Crystal	Symmetry	Functional	Formation energy from the elements [eV atom⁻¹]
nickel tin phosphide (NiSnP)	No. 216	SOGGA11	-0.18